Computed values

When Cs2GeP2 (Ibam, no. 72) (ε_biax = -3.6% in the (100) plane, all other strains zero) is calculated with hybrid DFT (HSE06), the lowest optical phonon at the zone centre (negative if imaginary) is 42.82 cm⁻¹.
When Cu4Si2S4TeSe (Cm, no. 8) is calculated with evGW0@r2SCAN, the calculated band gap is 1.10 eV.
We ran PET-OMat-S (machine-learned potential) on SnGe2Si7 (R3m, no. 160) and found that its formation energy is 0.07 eV/atom.
When Lu2AgP2O (C2/m, no. 12) is calculated with r2SCAN+D3(BJ)-ATM, the volume is 17.5 Å³/atom.
We ran PET-OMat-S (machine-learned potential) on Hf2CSn MAX phase and found that its volume is 17.5 Å³/atom.
We ran mBEEF on MgAgAl4 (C2/m) and found that its volume is 16.8 Å³/atom.
We ran MS-B86bl on antiperovskite Mg3NAs (under 2.5 GPa) and found that its calculated band gap is 1.80 eV.
We ran DFT (PBEsol) on YLuPAsO8 (I-4m2) and found that its lowest optical phonon at the zone centre (negative if imaginary) is 97.79 cm⁻¹, its mean electronic relative permittivity is 3.525, its long-wavelength refractive index (mean over directions) is 1.877 and its birefringence (extraordinary less ordinary index) is 0.114.
We ran DFT (LDA) on Zr3Pb (P6_3/mmc, no. 194) (keeping the Zr3Ga lattice) and found that its density of states within about 0.2 eV of the Fermi level is 0.716 states/eV per atom.
We ran hybrid DFT (HSE06) on CsCu2BiCl6 (R-3, no. 148) (under 0.5 GPa) and found that its calculated band gap is 3.54 eV.
We ran DFT (r2SCAN) on SnSi2 (Imma, no. 74) (biaxial ε∥ = -2.25%, (001) plane) and found that its density of states within about 0.2 eV of the Fermi level is 0.123 states/eV per atom, its energy relative to the unstrained cell is 9.701 meV/atom and its mean in-plane stress, positive in tension is -2.756 GPa.
When Mg3ZrTi2N6 (C2/m, no. 12) is calculated with optB88-vdW, the formation energy is -1.82 eV/atom.
We ran DFT (PBEsol) on GeSi10C (P3m1, no. 156) (biaxial ε∥ = -0.75%, (11-20) plane) (remark: without LO-TO splitting) and found that its highest zone-center phonon is 726 cm-1.
When TiNiIn (P-62m, no. 189) is calculated with MACE-MPA-0 (machine-learned potential), the volume is 16.1 Å³/atom.
When Fe3Co2Ni (P2/m, no. 10) is calculated with DFT (PBEsol), the lattice constant a is 3.787 Å, the lattice constant b is 3.049 Å, the lattice constant c is 5.998 Å, the density is 8.693 g/cm³, the mean distance to the nearest neighbour is 2.422 Å and the mean distance from Ni to its 14 nearest neighbours is 2.588 Å.
When Ta3Pt4 (I4/mmm) is calculated with HISS, the volume is 16.2 Å³/atom.
When V5Mo2 (I4/mmm, no. 139) is calculated with vdW-DF3-opt1, the volume is 13.6 Å³/atom.
We ran AM05 on Zr6Ag3Al2In (Cmmm) and found that its density of states within about 0.4 eV of the Fermi level is 0.776 states/eV per atom.
When Ti2V3Pd (R-3m, no. 166) is calculated with MACE-MPA-0 (machine-learned potential) (remark: without LO-TO splitting), the highest zone-center phonon is 247 cm-1.
We ran PET-MAD-S 1.6 (machine-learned potential) on Li2RaGeSe4 (I-42m, no. 121) and found that its volume is 27.4 Å³/atom.
We ran DFT (r2SCAN) on MgZn2SSe2 (Cm, no. 8) and found that its volume is 22.7 Å³/atom.
We ran HISS on Ga4AlAs2Bi3 (Imm2, no. 44) (keeping the Ga4AlAs2Sb3 lattice) (remark: doubtful) and found that its calculated band gap is 0.28 eV.
When NbSTe (P3m1) is calculated with r2SCAN+rVV10, the density is 5.921 g/cm³, the mean distance to the nearest neighbour is 2.584 Å, the lattice constant a is 3.530 Å, the lattice constant c is 13.13 Å and the mean distance from the Nb site to its 3 nearest neighbours is 2.470 Å.
When B3N2As (C222, no. 21) (keeping the B3N2P lattice) is calculated with DFT (r2SCAN), the mean distance to the nearest neighbour is 1.667 Å and the mean distance from the As site to its 4 nearest neighbours is 1.896 Å.